Calculated properties

r2SCAN run on Mg4CdTe5 (space group I-4) finished: B_0 = 38 GPa